TiAl (P4/mmm), He trapped at a vacancy of Al, He next to 5 Ti and 7 Al, one Ti atom moved from its own site to a site of Al / RPBE on rescaled r2SCAN geometries (remark: not checked against measurements; run without spin, though r2SCAN would give the crystal moments) / binding energy of interstitial He to the vacancy (positive if they attract, without zero-point energy): 2.23 eV / binding energy of interstitial He to the vacancy (positive if they attract, with zero-point energy from r2SCAN): 2.28 eV
ScAl (Pm-3m), V_Sc–He complex, He next to 8 Al and 6 Sc / RPBE on rescaled r2SCAN geometries (remark: not checked against measurements) / binding energy of interstitial He to the vacancy (positive if they attract, without zero-point energy): 1.76 eV / binding energy of interstitial He to the vacancy (positive if they attract, with zero-point energy from r2SCAN): 1.79 eV